{"compound": "monoclinic ordered MgHf₀.₅Zr₀.₅N₂", "space_group": "P2/m", "method": "r2SCANh", "computed smallest direct gap [eV]": 2.148}
{"compound": "monoclinic Si₂HCl₅", "space_group": "P2₁/c", "system": "+2.4% uniaxial strain along [001]", "method": "PBE0", "computed smallest direct gap [eV]": 6.925}
{"compound": "C9H3Cl2NO2S", "space_group": "C2/c", "system": "at 4.5 GPa", "method": "HSE06+D3", "computed smallest direct gap [eV]": 3.633}
{"compound": "Al2Si2TeSe", "space_group": "P2/m", "method": "SG4", "computed smallest direct gap [eV]": 1.028}